formula	system	theory	remark	oxygen-17 quadrupolar coupling C_Q [MHz]
non-crystalline In–Ga–Zn oxide with [In]:[Ga]:[Zn] = 1:2:1	O atom (bonded to 2 Ga and 1 Zn; 2.93 Å from the defect) at an O vacancy (charge +2; the missing O was bonded to 1 In, 2 Ga and 1 Zn; nearest metals Ga at 2.4 Å, Zn at 2.5 Å, In at 2.5 Å, Ga at 2.8 Å and Ga at 3.6 Å)	LAK on r2SCAN geometries	such values missed their lab check; a learned potential made the glass	4.09